Q: What does HSE06@PBE give for InAlO$_{3}$ (R3m) (uniaxial ε_[0001] = +1.6%, ε$_{⊥}$ = 0)?
A: The calculated lowest direct bandgap is 3.761 eV.